First-principles data

## NbTi<sub>7</sub>N<sub>8</sub> (space group C2/m), neutral vacancy on the Ti sublattice (site 2 of 4), cell size N<sub>atoms</sub> = 32
GGA-PBEsol results
average outward breathing displacement of the defect's nearest neighbours: 0.063 Å
maximum host-atom displacement: 0.089 Å

## AlNaSi(1 0 0) surface (space group P4/nmm), thickness t = 6.1 Å
AM05 results
theoretical band gap E<sub>g</sub>: 0.00 eV
experiment: bulk AlNaSi (P4/nmm): band gap = 0 eV (a metal, no gap)

## Zn<sub>2</sub>HgSeTe<sub>2</sub>(11-20) surface (space group P3m1), thickness t = 8.6 Å
PW91 results
E<sub>vac</sub> − E<sub>CBM</sub>: 3.94 eV

## H-phase AlTi<sub>2</sub>N, neutral Al-on-Ti antisite, cell size N<sub>atoms</sub> = 32
r²SCAN results
average outward breathing displacement of the defect's nearest neighbours: -0.040 Å
maximum host-atom displacement: 0.041 Å

## BN, (10-10) slab, thickness t ≈ 9 Å
SCAN results
theoretical smallest direct gap: 5.174 eV

## CdPbTe<sub>2</sub> (space group R-3m), neutral Cd-on-Te antisite, cell size N<sub>atoms</sub> = 28
PBEsol0 results
net magnetic moment of the simulation cell (spin only): 0.000 μ_B
maximum local spin moment: 0.000 μ_B

## AlInPSb (space group Pm)
r²SCAN results
cell volume per atom: 27.3 Å³ per atom

## Al<sub>4</sub>As<sub>3</sub>F<sub>3</sub>(0 1 0) surface (space group Cm), thickness t = 4.0 Å
HSE06@PBE results
E<sub>vac</sub> − E<sub>VBM</sub>: 6.38 eV